When an O atom (bonded to C) of intact adsorbed CO on clean monoclinic ZrO2(-111) surface (coverage 0.75 per nm²) is calculated with r2SCAN ΔSCF on r2SCAN+rVV10 geometries (remark: its lab check passed, but had no case like this; less sure, as electrons probably drifted into a level that the hole pulls down), the core-level O 1s binding energy (from the vacuum level of the adsorbate-free surface, calibrated to one measured line) is 540.62 eV, the core-level O 1s binding-energy shift (relative to the substrate's own line) is 5.47 eV and the final-state (screening) part of the O 1s shift (relative to the substrate's own line) is 1.71 eV.
When one Ar atom in amorphous GeO2 (at one cell's bottleneck, in a ring of 11 Ge and 11 O atoms, centred 1.79 Å from the nearest atom of the undisturbed glass, closest contact Ar to O 2.65 Å) is calculated with r2SCAN+rVV10 (remark: a learned potential made the glass), the length of the hop over the barrier is 3.3 Å, the largest net move of an atom of the glass in the hop over the barrier is 1.2 Å, the barrier of that single hop from its shallower side (at coarser settings) is 0.37 eV and the barrier of that single hop from its deeper side (at coarser settings) is 1.29 eV.
We ran r2SCAN with a full core hole on an O atom (neighbours Ga at 1.91 Å (which has 5 O), In at 2.13 Å (5 O), In at 2.16 Å (6 O)) in amorphous In-Ga-Zn oxide (In:Ga:Zn = 1:4:1) (defect-free, quenched sample 4, 1 eV broadening, energy scale calibrated to ZnO's measured peak) (remark: not checked against measurements; a learned potential made the glass) and found that its peak cross-section of the O K-edge absorption (1st of 2 peaks) is 0.99 Mb and its peak cross-section of the O K-edge absorption (2nd of 2 peaks) is 0.71 Mb.
When tetragonal (P42/nmc) Hf0.5Zr0.5O2 with Sc on 12.5% of the cation sites and Mo on 6.25% of the cation sites (stress-free, one quasi-random Hf13Zr13Sc4Mo2O64 cell) is calculated with HSE06 on r2SCAN+rVV10 geometries (remark: not checked against measurements), the highest filled level relative to the polar Pca21 phase's (aligned at the anions) is -0.14 eV and the lowest empty level relative to the polar Pca21 phase's (aligned at the anions) is 0.41 eV.
When the reaction N2H4(g) + H* → N2H3* + H2(g) (exchange with a surface group; the molecule's H atom bonds to the surface group's H atom, and the rest of the molecule stays on the surface) at a surface Al atom on otherwise clean AlN(11-20) (1.07 nm² cell) is calculated with r2SCAN+rVV10 (remark: its k-points omit Γ, so the gap may be too wide), the highest occupied level of the slab (before the step, relative to vacuum) is -5.75 eV, the lowest unoccupied level of the slab (before the step, relative to vacuum) is -2.32 eV, the highest occupied level of the slab (after the step, with any gaseous product gone, relative to vacuum) is -5.37 eV and the lowest unoccupied level of the slab (after the step, with any gaseous product gone, relative to vacuum) is -1.76 eV.
When a C atom (in C14H20HfO; bonded to 2 C and Hf, and to Mo of the surface) of reacted Hf(MeCp)2Me(OMe) (rearranged) on clean Mo(110) (coverage 0.65 per nm²) is calculated with r2SCAN+rVV10 (remark: other products may be lower), the bond length C-C is 1.47 Å, the bond length C-Hf is 2.29 Å, the bond length C-Mo (to the surface) is 2.33 Å and the height above the adsorbate-free surface's top heavy atom is 2.2 Å.
When the reaction CH3* + H* → CH4(g) (recombinative desorption) at neighbouring atoms of two dimers in one row (Ge-CH3 and Ge-H) on otherwise H-covered Ge(001) with a (2×1) reconstruction (2.56 nm² cell) is calculated with r2SCAN+rVV10, the C-H distance at the transition state (a bond that the reaction forms) is 1.43 Å, the Ge-C distance at the transition state (a bond that the reaction breaks) is 2.24 Å, the Ge-H distance at the transition state (a bond that the reaction breaks) is 1.91 Å and the lower bound on the transition state's imaginary frequency is 1293 cm-1.
We ran HSE06 on a silicon substitutional on yttrium neighboring an oxygen vacancy in bixbyite Y2O3 (charge +2, spin 1/2, on the Y site with 6 O at a mean 2.28 Å, about C1 symmetry, nucleus: O with 1 Si at 1.68 Å and 3 Y at 2.46 to 2.76 Å, 2.46 Å from the atom with the most spin) and found that its isotropic ¹⁷O hyperfine coupling a is -13.6 MHz, its axial ¹⁷O hyperfine coupling b (A∥ = a + 2b) is -2.32 MHz, its quadrupole coupling eQVzz/h of ¹⁷O is -3.98 MHz, its field-gradient asymmetry η is 0.08, its net spin on the atom (in its Voronoi cell) is 0.045 electrons and its net s spin on the atom (in its PAW sphere) is 0.002 electrons.
We ran PBEsol on HSE06 geometries on an aluminum substitutional on zirconium neighboring a lanthanum substitutional on zirconium in ZrHfO4 (space group Pc) (polar orthorhombic phase, Hf and Zr in alternate (001) planes, charge -1, spin 1/2, about C1 symmetry, nucleus: O with 1 O at 2.09 Å, 2 Hf at 2.14 to 2.21 Å and 1 Zr at 2.15 Å, with the most spin) (remark: this charge is never the stable one) and found that its isotropic ¹⁷O hyperfine coupling a is -58.5 MHz, its axial ¹⁷O hyperfine coupling b (A∥ = a + 2b) is -69.8 MHz, its quadrupole coupling eQVzz/h of ¹⁷O is -6.73 MHz and its net spin on the atom (in its Voronoi cell) is 0.446 electrons.
When a C atom (in C6H18Cl2GeSbSi2; bonded to 3 H and Si; one of 6 alike) of the adsorbed product of the step O-GeCl3* + Sb(SiMe3)3 → O-GeCl2(Sb(SiMe3)2)* + SiMe3Cl (earlier: GeCl4 binds at O-H and loses Cl as HCl) on (101) surface of α-cristobalite SiO2 with a single-silanol density of 4.9 nm⁻² (coverage 0.61 per nm²) is calculated with r2SCAN+rVV10 (remark: the product may have lower forms), the bond length C-H is 1.09 Å, the bond length C-Si is 1.87 Å and the height above the adsorbate-free surface's top heavy atom is 3.5 Å.
When a nitrogen substitutional on carbon neighboring antisite silicon on the carbon sublattice in 4H-SiC (space group P63mc) (4H polytype, charge 0, spin 1/2, on the hexagonal site of C and the quasi-cubic site of C, about Cs symmetry, nucleus: Si with 3 C at 1.87 to 1.90 Å and 1 N at 1.88 Å, 2.78 Å from the atom with the most spin) is calculated with DD-PBE0 on HSE06 geometries (remark: this charge is never the stable one; the isotropic part lacks core polarization), the isotropic ²⁹Si hyperfine coupling a is -9.14 MHz and the axial ²⁹Si hyperfine coupling b (A∥ = a + 2b) is -6.81 MHz.
We ran rev-vdW-DF2//r2SCAN+rVV10 on the etch step COF2(g) → COF (on 1 Ga and 1 O) + F (on 2 Zn), with the surface's O-Ga and In-O formed (COF2 breaking its C-F bond) on bare a-InGaZnO4 (1.16 nm² cell) (remark: not checked against measurements; a higher saddle may lie on the way; one patch of a glass that a learned potential made; the path starts from an adduct; the saddle covers only a later part of the step) and found that its activation barrier (from the adsorbed state) is 0.26 eV, its transition-state energy (relative to the separated reactants) is -0.75 eV and its overall barrier (largest rise from any state to a later one) is 0.26 eV.
When an N atom (bonded to 2 C and Hf, and to Hf of the surface; one of 2 alike) of intact adsorbed Hf(NMe2)4 on amorphous HfO2 with 6.7 F atoms/nm² (coverage 0.84 per nm²) is calculated with r2SCAN on r2SCAN+rVV10 geometries (remark: one small patch, and a learned potential made the glass; the surface is metastable, as it has a lower form), the Bader charge of N (ground state) is -1.30 e, the Bader charge of N (with the core hole, counting its charge) is -1.21 e, the adsorbate's gain of Bader electrons with the core hole (which overstates the charge transfer) is 0.17 and the range of the initial-state N 1s shifts over the like atoms (highest less lowest) is 0.08 eV.
We ran r2SCAN ΔSCF on a nitrogen substitutional on oxygen neighboring a zinc substitutional on gallium in monoclinic Ga2O3 (charge 0, on the O site with 3 Ga at 1.84 to 1.94 Å and the Ga site with 4 O at 1.84 to 1.87 Å, atom: N with 1 O at 1.57 Å, 2 Ga at 1.93 to 2.00 Å and 1 Zn at 2.00 Å, part of the defect) (remark: such values missed their lab check) and found that its core-level N 1s binding-energy shift (relative to N on O's site at charge -1) is 3.25 eV, its initial-state part of the N 1s shift (relative to N on O's site at charge -1) is 3.06 eV and its final-state (screening) part of the N 1s shift (relative to N on O's site at charge -1) is 0.19 eV.
We ran PBEsol at r2SCAN's lattice on a lanthanum substitutional on aluminum neighboring an oxygen self-interstitial in α-Al2O3 (space group R-3c) (charge 0, C1 symmetry, local vibrational mode: the highest of 2, mainly a stretch of O-O) (remark: its lab check passed, but had no case like this) and found that its harmonic wavenumber is 1047 cm-1.
When a freestanding 3.08 nm thick membrane with (111) surface orientation, made of Rh (space group Fm-3m) (14 atomic layers, with 8 H atoms/nm² adsorbed in an ordered layer on the top face) is calculated with r2SCAN (remark: not checked against measurements; magnetic here, unlike the bulk, perhaps spuriously), the adsorption energy per H atom (against ½ H2, negative if bound, without zero-point energy) is -0.57 eV.
We ran r2SCAN+rVV10 on a titanium substitutional on zinc in ZnMgSe2 (space group P-4m2) (an ordered alloy) and found that its Bader charge of the Ti atom (defect charge +2) is 1.74 e, its Bader charge of the Ti atom (defect charge +1) is 1.60 e and its Bader charge of the Ti atom (defect charge 0) is 1.35 e.
We ran PBEsol on rescaled r2SCAN geometries on a freestanding 2.99 nm thick membrane with (0001) surface orientation, made of Ru (space group P63/mmc) (14 atomic layers, with 7.9 H atoms/nm² adsorbed in an ordered layer on the top face) and found that its density of states at the Fermi level (per atom of the conductor) is 0.920 states/(eV atom).
We ran r2SCAN on an O atom (bonded to 1 Ga and 3 Zn; 3.75 Å from the defect) at interstitial H (charge +1; as a hydroxyl; nearest metals Zn at 2.4 Å, Ga at 2.5 Å, Zn at 2.6 Å, Zn at 2.6 Å and Zn at 2.8 Å) in amorphous gallium zinc oxide with an atomic Ga:Zn ratio of 1:5 (remark: not checked against measurements; a learned potential made the glass; includes a lasting rearrangement of the glass; without the cell's charged background, about 0.2 eV higher per unit of positive charge; with the core hole its sign may differ) and found that its initial-state O 1s binding-energy shift (relative to its element's mean in the defect-free film) is 0.30 eV and its initial-state O 1s binding-energy shift (relative to the same atom without the defect) is 0.16 eV.
When interstitial Ge in Cu2O (space group Pn-3m) (in the lowest form on its migration path) is calculated with PBEsol (remark: a rival form or path lies close; not checked against measurements), the lowest principal value of the elastic dipole (positive if it expands the crystal) (charge +2, Fermi level at the valence band top) is 8.8 eV, the middle principal value of the elastic dipole (positive if it expands the crystal) (charge +2, Fermi level at the valence band top) is 12.3 eV and the highest principal value of the elastic dipole (positive if it expands the crystal) (charge +2, Fermi level at the valence band top) is 12.7 eV.
We ran rev-vdW-DF2 on the band of the bend of SiH bonded to three Si (the lower in wavenumber of 2 such; 2 modes per cell) at the reacting site after the step Ge2H6(g) → GeH3* + GeH3* (at two bonded surface atoms (bare Si and bare Ge)) on otherwise H-terminated Si(110) (1.3 nm² cell) (remark: the product may have lower forms) and found that its harmonic wavenumber (intensity-weighted mean) is 590 cm-1.
We ran PBEsol on a 6-atom Mn cluster on Pt(111) (unreacted with the surface) (remark: the same calculation in r2SCAN+rVV10 missed its lab check) and found that its energy of the heaped or upright form less the flat-lying form is 1.70 eV.
When the second transition state of Al-As bond breaking during aqueous etching of AlAs with HCl (modeled by the Al(OH)2(H2O)-AsH2 cluster) (3 further explicit waters, etchant at 1 mol/L, its parts already together, direct path with no adduct; at this point: Al-Cl forms and Al-As breaks) is calculated with B3LYP-D4/C-PCM, the Al-As distance (bond to the leaving group) is 2.787 Å, the magnitude of the imaginary frequency is 79 cm-1, the Al-Cl distance (forming bond) is 2.887 Å and the angle between the forming bond and the bond to the leaving group is 74 degrees.
We ran DD-r2SCAN on Sn on Ti's site in anatase TiO2 (space group I41/amd) (net spin 1 μB at charge +1 and 0 μB at charge 0) (remark: such values missed their lab check) and found that its effective phonon energy (charge +1, along the +1/0 configuration coordinate) is 39 meV, its relaxation energy (charge 0, from the geometry of charge +1) is 1.35 eV, its Huang Rhys factor (charge 0, from the geometry of charge +1) is 29, its effective phonon energy (charge 0, along the +1/0 configuration coordinate) is 42 meV and its emission width at 0 K (electron capture at charge +1) is 0.61 eV.
When Ca on B's site at the coherent twin boundary on (111) in BP (space group F-43m) (a rotation twin, charge -1) is calculated with r2SCAN (VASP) (remark: not checked against measurements; uncertain by about 0.005 eV from the potential step across the fault), the segregation energy (on the site nearest the fault plane, negative if bound, from the side of the polar fault on which the guest's energy is lower) is -0.028 eV and the segregation energy (on the lowest site near the fault, negative if bound, from the side of the polar fault on which the guest's energy is lower) is -0.475 eV.
We ran ωB97X-D3(BJ) on the gas-phase ligand exchange between V(N(CH3)2)4 and SiH4 yielding V(N(CH3)2)3(SiH3) and HN(CH3)2 and found that its V-Si distance (new bond in the first product) is 2.49 Å, its V-Si Mayer bond order (new bond in the first product) is 0.87, its Hirshfeld charge on the V in the first product is 0.33 e, its H-N distance (new bond in the second product) is 1.01 Å and its H-N Mayer bond order (new bond in the second product) is 0.98.
When the gas-phase ligand exchange Nb((CH3)3CN)(N(CH3)2)3 + Al(CH3)2Cl → Nb((CH3)3CN)(N(CH3)2)2Cl + Al(N(CH3)2)(CH3)2 is calculated with PW6B95-D3(BJ)//ωB97X-D3(BJ) (remark: not checked against measurements), the reaction enthalpy at 298 K is -25.3 kJ/mol.
We ran ωB97M-V//r2SCAN+rVV10 on the reaction Pb(C2H5)* + F* + C2H6(g) → Pb(C2H5)2* + HF(g) at a top Pb atom (originally bonded to 7 F) on β-PbF2 (111) facet (1.35 nm² cell) (remark: not checked against measurements; a state may be metastable; includes a rearrangement of the surface; may include a rearrangement of the surface) and found that its reaction energy of the ligand's uptake is 2.43 eV.
We ran ωB97X-D3(BJ) on the ligand-exchange pathway from MoHCl4 + BH3 to MoH2Cl3 + BH2Cl in the gas phase and found that its Mo-Cl distance (reacting bond in the first reactant) is 2.26 Å, its Mo-Cl Mayer bond order (reacting bond in the first reactant) is 1.12, its Hirshfeld charge on the Mo in the first reactant is 0.61 e, its B-H distance (reacting bond in the second reactant) is 1.20 Å, its B-H Mayer bond order (reacting bond in the second reactant) is 0.98 and its Hirshfeld charge on the B in the second reactant is 0.18 e.
When an O atom (bonded to 1 In and 2 Ga; 3.16 Å from the defect) at an O vacancy holding one H (charge -1; as H on metal; the missing O was bonded to 3 In and 1 Ga; nearest metals In at 1.6 Å, Ga at 1.7 Å, In at 2.4 Å, In at 2.4 Å and Ga at 3.6 Å) in amorphous In-Ga oxide (In:Ga = 1:1) is calculated with LAK on r2SCAN geometries (remark: such values missed their lab check; a learned potential made the glass; metals trap two of the electrons, and in HSE06 such forms are almost never as stable as charge +1), the quadrupole coupling C_Q of ¹⁷O is 5.53 MHz.
When the reaction Si3H8* → SiH3SiH2* + SiH3* on Co/Si-terminated CoSi(100) precovered with 3.2 Me-amd per nm² (1.56 nm² cell, Me-amd: N,N'-dimethylacetamidinate) is calculated with optB88-vdW//rev-vdW-DF2 (remark: the same calculation in rev-vdW-DF2 missed its lab check on clean surfaces' barriers; the layer has a lower arrangement that the search missed; the barrier may be far too high, as the path may not begin at the reactant's lowest pose; the barrier may be too low, as DFT didn't follow the whole path; the clean surface's cell may differ in width), the energy of the transition state less that on the clean surface, both relative to the gas is 4.10 eV.
When a surface Ga atom (bonded to 3 As, and to N of the adsorbate; 0.1 Å below the adsorbate-free surface's top heavy atom; one of 2 alike) beside the adsorbed product of the step Ti(NMe2)4 → Ti(NMe2)3* + NMe2* on clean GaAs(110) slab (coverage 0.74 per nm²) is calculated with r2SCAN+rVV10 (remark: the product may have lower forms), the shortest bond length Ga-As is 2.45 Å, the longest bond length Ga-As is 2.57 Å and the bond length Ga-N (to the adsorbate) is 1.86 Å.